non-crystalline Si$_{24}$S$_{76}$ (at.%) by r2SCAN with HSE06's shift (remark: a learned potential made the glass) => refractive index at 1550 nm 1.872
non-crystalline Ge$_{22}$Te$_{56}$Se$_{11}$S$_{11}$ (at.%) by r2SCAN with HSE06's shift (remark: a learned potential made the glass) => refractive index at 1550 nm 3.748